First-principles data

r²SCAN+rVV10 run on MgCp2 adsorbed on dried amorphous SiO2, with strained, exposed Si and 1.4 free OH per nm², molecular adsorption, coverage 0.69 nm⁻² (remark: this method missed its lab check; partly dissociated, with a bond stretched by over 18%; one small patch, and a learned potential made the glass; the surface is metastable, as it has a lower form; at best metastable, as a reacted form is lower in r2SCAN+rVV10) finished: adsorption energy (negative if bound) = -1.09 eV